| crystal | symmetry | theory | fractional contribution of the wave-like channel to κ_ph at room temperature (BTE, HSE06 force constants) [%] | ratio of maximum to minimum directional lattice thermal conductivity at room temperature from the Boltzmann transport equation with HSE06 | lowest principal lattice thermal conductivity (LTC) at room temperature from an HSE06 phonon BTE calculation [W m⁻¹ K⁻¹] | average frequency-normalised phonon broadening at room temperature at the HSE06 level [%] | HSE06-BTE ⟨κ_l⟩ at room temperature [W m⁻¹ K⁻¹] |
|---|---|---|---|---|---|---|---|
| PbSc2Te4 | P2/m | Boltzmann equation in the hybrid HSE06 | 8.40 | 1.93 | 0.84 | 3.4 | 1.26 |